α-cristobalite SiO2(101) with 4.9 single silanols per nm², etch step (*O)TiF3 + HF(g) + H2O(g) → *OH + H2O(g) + TiF4(g) (HF breaking the last Ti-O back bond, with H2O as the proton's relay; once the site has reacted with 2 HF; Ti in place of the reacting Si atom; the site also has a dative bond to *OH), 1.63 nm² cell by r2SCAN+rVV10 => equilibrium length of the product's new O-H bond 0.97 angstrom